Q: What does r2SCAN meta-GGA give for an extra Ru atom in silicon-rich hydrogenated amorphous silicon nitride (SiN:H) with 13% H (charge 0, mean over cells' lowest sites) (remark: the glass is a bond-switching model)?
A: The M_tot is 0 Bohr magnetons.